Calculated properties

ωB97X-D3(BJ) gives gaseous ZnCl2(C2H4) (name: dichloro(ethylene)zinc) a r(Zn-Cl) (center to ligand) of 2.123 Å, a r(Zn-C) (center to ligand) of 2.559 Å, a C2H4-Zn-Cl angle of 102 degrees and a Cl-Zn-Cl bond angle of 156 °.